DFT results

According to LAK with a full core hole on r2SCAN geometries, an O atom (neighbours Ga at 1.87 Å (which has 4 O), Zn at 1.90 Å (3 O), Zn at 1.99 Å (4 O), In at 2.36 Å (5 O); 2.94 Å from the defect) at an O vacancy (charge +2; the missing O was bonded to 1 Ga and 2 Zn; nearest metals Zn at 2.6 Å, Zn at 2.8 Å, Zn at 2.9 Å, Ga at 2.9 Å and Ga at 3.5 Å) in InGaZnO4 in the amorphous phase (remark: such values missed their lab check; a learned potential made the glass) has an O K-edge absorption onset shift relative to the same atom without the defect of 0.08 eV and an O K-edge XAS centroid shift vs. the same atom in the defect-free structure of -0.01 eV.

According to HSE06-D3(BJ)//r2SCAN+rVV10, the reaction O-SiH2(NEt2)* + NH2 → O-SiH(NEt2)* + NH3 (hydrogen abstraction by a radical; following O-H* + SiH2(NEt2)2 → O-SiH2(NEt2)* + HNEt2; the grafted Si is bonded to one O of the surface) on α-cristobalite SiO2(101) with 4.9 single silanols per nm² (1.63 nm² cell) (remark: not checked against measurements; depends by tenths of an eV on whether the radical is hydrogen-bonded; depends on whether the radical takes a hydrogen bond) has an energy barrier relative to the adsorbed reactants of 0.10 eV, a ΔE_TS (vs. separated reactants) of -0.29 eV, a reverse activation energy relative to the adsorbed products of 1.08 eV and an overall barrier for reaction and desorption, taken as the largest uphill energy difference from any earlier to any later state of 0.55 eV.